- ordered BaAs$_{0.25}$P$_{2.75}$ [P1, triclinic]: GGA-PBEsol bulk modulus 42 GPa
- AcLaS$_3$SeTl$_2$ [Pm, monoclinic]: GGA-PBEsol bulk modulus 41 GPa
- RhTiZn [P-3m1, trigonal]: GGA-PBEsol bulk modulus 175 GPa
- BaCuNiSi [P6$_3$mc, hexagonal]: GGA-PBEsol bulk modulus 73 GPa
- CoPdNi4 [F-43m]: MACE-MPA-0 (machine-learned potential) bulk modulus 198 GPa
- P$_2$ScY$_2$Zr [Immm, orthorhombic]: PET-OMAD-S (machine-learned potential) bulk modulus 91 GPa
- Br$_2$ClSc [P1, triclinic]: rVV10 bulk modulus 17 GPa
- CdRh$_2$Zr$_3$ [Fmmm, orthorhombic]: PET-MAD-S 1.6 (machine-learned potential) (remark: doubtful: it relaxed to a cell whose proportions differ from the given one's by over 8%) bulk modulus 117 GPa
- Cu$_3$Ga$_2$O$_6$Sc [C2/m, monoclinic]: PET-MAD-S 1.6 (machine-learned potential) bulk modulus 159 GPa
- Hg$_3$STe$_2$ [Cc, monoclinic]: GGA-PBEsol bulk modulus 47 GPa
- MgP$_4$Si$_2$Zn [I-4, tetragonal]: PET-MAD-S 1.6+D3(BJ) (machine-learned potential) bulk modulus 81 GPa
- AgHgInS$_3$ [Cm, monoclinic]: GGA-PBEsol bulk modulus 61 GPa
- Ru$_2$SiZr [Fm-3m, cubic]: GGA-PBEsol bulk modulus 241 GPa
- AuZn$_5$ [P-62m, hexagonal]: GGA-PBEsol bulk modulus 114 GPa
- Hg$_5$S$_3$SeTe [R3m, rhombohedral]: GGA-PBEsol bulk modulus 53 GPa
- AgAlNi [Cmcm, orthorhombic]: GGA-PBEsol bulk modulus 132 GPa